crystal	symmetry	method	energy of mixing from CdS and HgS in the P63mc structure [meV/atom]
CdHg5S6	P31m	GGA-PBE	2.085